According to HSE06 on r2SCAN+rVV10 geometries, 2H-WS2:V (P63/mmc, 12.5% W-site substitution, [V] = 2.3×10²¹ cm⁻³) (layered bulk, neutral dopants in a periodic supercell, undoped r2SCAN+rVV10 lattice parameters, without SOC) (remark: not checked against measurements) has a mean energy of the second-lowest majority-spin V d level in the conduction band (above the valence band edge) of 1.88 eV, a bottom of the second-lowest majority-spin V d level in the conduction band (above the valence band edge) of 1.65 eV, a top of the second-lowest majority-spin V d level in the conduction band (above the valence band edge) of 2.33 eV, a filling of the second-lowest majority-spin V d level in the conduction band of 0.0 % and a share on V of the second-lowest majority-spin V d level in the conduction band of 49 %.